First-principles data

## NbOI3 (C2), electrons
HSE06+SOC results
maximum power factor divided by relaxation time at 300 K: 8.0 ×10¹⁰ W/(m K² s)
maximum power factor divided by relaxation time at 600 K: 9.5 ×10¹⁰ W/(m K² s)
maximum power factor divided by relaxation time at 900 K: 9.7 ×10¹⁰ W/(m K² s)

## orthorhombic N₂H₉InP₂O₈ (Fdd2, no. 43), free holes
r2SCAN+SOC results
remark: The holes are so heavy that they may hop rather than move in bands, which the calculation assumes
maximum power factor divided by relaxation time at 300 K: 8.5 ×10¹⁰ W/(m K² s)
maximum power factor divided by relaxation time at 600 K: 8.7 ×10¹⁰ W/(m K² s)
maximum power factor divided by relaxation time at 900 K: 8.5 ×10¹⁰ W/(m K² s)